Computed values

formula	symmetry	system	functional	remark	result
an extra K atom in porous organosilicate glass (SiCOH) with two methyl groups to three Si	-	charge +1, mean over cells' lowest sites	DFT (r2SCAN)	this method missed its lab check; the glass is a bond-switching model	shortest K–X distance (X = any atom) 2.76 angstrom
cubic Si	#227	interstitial potassium atom at the Frank partial dislocation bounding an extrinsic stacking fault, Burgers vector 1/3⟨111⟩, line along ⟨110⟩, fault plane (111), core structure: 5/7 ring, with every atom fourfold, one defect per 15.4 Å of line	DFT (r2SCAN)	-	nearest-neighbor distance of K in bulk, q = +1 2.59 angstrom; Löwdin atomic charge on K in the bulk (q = +1) 0.85 e